Computed values

| formula | case | method | remark | bond-averaged O–Ti ICOHP for added O with 2-fold Ti coordination and at least one bonded Ti more than 0.6 Å above it [eV] | average ICOBI-derived bond order between added O and its bonded Ti neighbors (2 in all, at least one more than 0.6 Å above it) |
|---|---|---|---|---|---|
| initially clean TiN(100) after adsorption of 22.4 O atoms per nm² | 0.71 nm² cell | r2SCAN+rVV10 | a rebuilt layer, which a real surface needn't reach; from a provisional projection; the slab may be too thin | -6.36 | 1.02 |